{"formula": "rutile stannic oxide", "sg": "P4_2/mnm", "case": "complex formed by O-site N and Sn-site Zn, charge -2, spin 1/2, about C2v symmetry, nucleus: Zn with 1 N at 2.06 Å and 5 O at 2.06 to 2.14 Å, part of the defect, 2.06 Å from the atom with the most spin", "xc": "PBEsol on HSE06 geometries", "remark": "the sign means little, as η is near 1", "eQV_zz/h (⁶⁷Zn) [MHz]": 14.6}
{"formula": "ZnO (zinc(II) oxide)", "case": "complex formed by Zn-site Ag and a missing O atom, charge +2, spin 1/2, about Cs symmetry, nucleus: Zn with 4 O at 1.95 to 2.00 Å, 3.07 Å from the atom with the most spin, mean of 2 alike", "xc": "DD-PBE0 on HSE06 geometries", "eQV_zz/h (⁶⁷Zn) [MHz]": -9.91, "site spin magnetisation (Voronoi-cell integration) [electrons]": 0.005}